DFT results

crystal, symmetry, case, method, Al-As bond length (most elongated or least shortened bond) under a compressive strain of 22% [Å], Al-As bond length (most elongated or least shortened bond) under a compressive strain of 24% [Å], Al-As bond length (most elongated or least shortened bond) under a compressive strain of 26% [Å], Al-As bond length (most elongated or least shortened bond) under a compressive strain of 28% [Å], Al-As bond length (most elongated or least shortened bond) under a compressive strain of 30% [Å]
AlAs (aluminium arsenide), F-43m, under [100] uniaxial compressive stress, r2SCAN, 2.444, 2.447, 2.450, 2.454, 2.458